Calculated properties

gaseous 1-C6H12, name: 1-hexene by binary-encounter-Bethe (BEB) theory on Hartree-Fock orbitals with an ωB97M-V threshold -> maximum total electron ionization cross section σ_max 15.4 Å²
gaseous c-C2H4O, name: ethylene oxide by binary-encounter-Bethe (BEB) theory on Hartree-Fock orbitals with an ωB97M-V threshold -> maximum total electron ionization cross section σ_max 6.61 Å²
gaseous InMe2(PH3), name: dimethyl(phosphine)indium by binary-encounter-Bethe (BEB) theory on Hartree-Fock orbitals with an ωB97M-V threshold (remark: not checked against measurements) -> maximum total electron ionization cross section σ_max 15.6 Å², electron impact energy at maximum σ_ion 66 eV
gaseous SiH3(hmds), name: (bis(trimethylsilyl)amino)silane by binary-encounter-Bethe (BEB) theory on Hartree-Fock orbitals with an ωB97M-V threshold (remark: not checked against measurements) -> maximum total electron ionization cross section σ_max 29.0 Å², electron impact energy at maximum σ_ion 72 eV
gaseous Ti(OH), name: hydroxotitanium by binary-encounter-Bethe (BEB) theory on Hartree-Fock orbitals with an ωB97M-V threshold (remark: not checked against measurements; Hartree-Fock's electronic state may differ from DFT's; a ground state's spin is unsure) -> maximum total electron ionization cross section σ_max 6.28 Å², electron impact energy at maximum σ_ion 68 eV
gaseous ClCO, name: chloroformyl radical by binary-encounter-Bethe (BEB) theory on Hartree-Fock orbitals with an ωB97M-V threshold -> maximum total electron ionization cross section σ_max 5.63 Å²
gaseous [InBr3]2, name: indium tribromide dimer by binary-encounter-Bethe (BEB) theory on Hartree-Fock orbitals with an ωB97M-V threshold (remark: not checked against measurements) -> maximum total electron ionization cross section σ_max 28.7 Å², electron impact energy at maximum σ_ion 66 eV
gaseous GeMe2(CF3), name: dimethyl(trifluoromethyl)germanium by binary-encounter-Bethe (BEB) theory on Hartree-Fock orbitals with an ωB97M-V threshold (remark: not checked against measurements) -> maximum total electron ionization cross section σ_max 12.7 Å², electron impact energy at maximum σ_ion 86 eV
gaseous WOBr4, name: tetrabromooxotungsten by binary-encounter-Bethe (BEB) theory on Hartree-Fock orbitals with an ωB97M-V threshold (remark: not checked against measurements; Hartree-Fock's electronic state may differ from DFT's) -> maximum total electron ionization cross section σ_max 19.5 Å², electron impact energy at maximum σ_ion 68 eV
gaseous ScCl3(CO), name: carbonyltrichloroscandium by binary-encounter-Bethe (BEB) theory on Hartree-Fock orbitals with an ωB97M-V threshold (remark: not checked against measurements; Hartree-Fock's electronic state may differ from DFT's) -> maximum total electron ionization cross section σ_max 14.5 Å², electron impact energy at maximum σ_ion 75 eV
gaseous SiCl2Br, name: bromodichlorosilyl radical by binary-encounter-Bethe (BEB) theory on Hartree-Fock orbitals with an ωB97M-V threshold (remark: not checked against measurements) -> maximum total electron ionization cross section σ_max 12.6 Å², electron impact energy at maximum σ_ion 66 eV
gaseous GeF4(NHMe2), name: (dimethylamine)tetrafluorogermanium by binary-encounter-Bethe (BEB) theory on Hartree-Fock orbitals with an ωB97M-V threshold (remark: not checked against measurements) -> maximum total electron ionization cross section σ_max 12.9 Å², electron impact energy at maximum σ_ion 102 eV